{"formula": "Rh3Mg2O8", "sg": "C2/m, No. 12", "xc": "r2SCAN", "ρλ along the worst axis [×10⁻¹⁶ Ω m²]": 644}
{"formula": "ZnAg3Sc4", "sg": "P4/mmm, No. 123", "xc": "r2SCAN", "ρλ along the worst axis [×10⁻¹⁶ Ω m²]": 18.1}
{"formula": "Sn12Au6Ge", "sg": "R-3, No. 148", "xc": "r2SCAN", "ρλ along the worst axis [×10⁻¹⁶ Ω m²]": 26.0}
{"formula": "ZnNi4Ca2P3", "sg": "P-4m2, No. 115", "xc": "r2SCAN", "ρλ along the worst axis [×10⁻¹⁶ Ω m²]": 19.5}